Computed values

According to r²SCAN, cubic Pd6AuBi (Fm-3m) has an absorption of a small sphere in water (400 to 700 nm) of 15 μm²/μm³ and an absorption of a small sphere in water (700 to 1350 nm) of 3.5 μm²/μm³.

At the r²SCAN level, orthorhombic Cu2O3 (Cmmm) shows an absorption of a small sphere in water (400 to 700 nm) of 23 μm²/μm³ and an absorption of a small sphere in water (700 to 1350 nm) of 7.5 μm²/μm³.

At the r²SCAN level, rhombohedral Li3Ga2 (R-3m) shows an absorption of a small sphere in water (400 to 700 nm) of 9.6 μm²/μm³ and an absorption of a small sphere in water (700 to 1350 nm) of 12 μm²/μm³.

According to r2SCAN+rVV10, PdSb4 (P21/c) has an absorption of a small sphere in water (400 to 700 nm) of 12 μm²/μm³ and an absorption of a small sphere in water (700 to 1350 nm) of 4.6 μm²/μm³.

According to r2SCAN+rVV10, monoclinic HfTeSe (P2_1/m) has an absorption of a small sphere in water (400 to 700 nm) of 19 μm²/μm³ and an absorption of a small sphere in water (700 to 1350 nm) of 1.6 μm²/μm³.

At the r²SCAN level, monoclinic Sc3S4 (C2/m) shows an absorption of a small sphere in water (400 to 700 nm) of 3.2 μm²/μm³ and an absorption of a small sphere in water (700 to 1350 nm) of 19 μm²/μm³.

At the r²SCAN level, Ba2Rh12Si7 (P-6) shows an absorption of a small sphere in water (400 to 700 nm) of 16 μm²/μm³ and an absorption of a small sphere in water (700 to 1350 nm) of 4.7 μm²/μm³.

At the r²SCAN level, orthorhombic Y6Ru2Al (Immm) shows an absorption of a small sphere in water (400 to 700 nm) of 15 μm²/μm³ and an absorption of a small sphere in water (700 to 1350 nm) of 4.6 μm²/μm³.

According to r²SCAN, orthorhombic Zr6Zn5Al (Immm) has an absorption of a small sphere in water (400 to 700 nm) of 12 μm²/μm³ and an absorption of a small sphere in water (700 to 1350 nm) of 4.2 μm²/μm³.

At the r²SCAN level, rhombohedral Ba2NiPt6Si (R-3m) shows an absorption of a small sphere in water (400 to 700 nm) of 14 μm²/μm³ and an absorption of a small sphere in water (700 to 1350 nm) of 3.8 μm²/μm³.

At the r2SCAN+rVV10 level, SrLa5P6 (C2/m) shows an absorption of a small sphere in water (400 to 700 nm) of 13 μm²/μm³ and an absorption of a small sphere in water (700 to 1350 nm) of 8.1 μm²/μm³.

According to r²SCAN, cubic MnCuAuGa (F-43m) has an absorption of a small sphere in water (400 to 700 nm) of 20 μm²/μm³ and an absorption of a small sphere in water (700 to 1350 nm) of 5.4 μm²/μm³.

At the r²SCAN level, Nb4Sn2CN (P-3m1) shows an absorption of a small sphere in water (400 to 700 nm) of 16 μm²/μm³ and an absorption of a small sphere in water (700 to 1350 nm) of 4.6 μm²/μm³.

According to r²SCAN, CeAuCd (P-62m) has an absorption of a small sphere in water (400 to 700 nm) of 22 μm²/μm³ and an absorption of a small sphere in water (700 to 1350 nm) of 5.7 μm²/μm³.

At the r²SCAN level, monoclinic Sc3Rh2Ga4 (C2/m) shows an absorption of a small sphere in water (400 to 700 nm) of 15 μm²/μm³ and an absorption of a small sphere in water (700 to 1350 nm) of 5.8 μm²/μm³.

According to r²SCAN, fluorite-type LaH2 (Fm-3m) has an absorption of a small sphere in water (400 to 700 nm) of 22 μm²/μm³ and an absorption of a small sphere in water (700 to 1350 nm) of 19 μm²/μm³.